DFT results

OH-terminated m-HfO2(-111) (terminal OH: 2.3 nm⁻², bridging OH: 2.3 nm⁻²), S atom (in COS; bonded to C, and to Hf of the surface) of reacted COS (turned into CHO2S (with OH from the slab, on Hf)), θ = 0.76 nm⁻² by r2SCAN ΔSCF on r2SCAN+rVV10 geometries (remark: its lab check passed, but had no case like this; other products may be lower) → binding energy E_b of the sulfur 2p3/2 level with respect to the vacuum level of the surface without adsorbates (calibrated to one measured line) 167.40 eV